Simulation summary

B2 MoTa, (111) biaxial strain, ε = +1.5% / EAM (force field) (remark: without LO-TO splitting) / highest optical phonon frequency at Γ: 183 cm⁻¹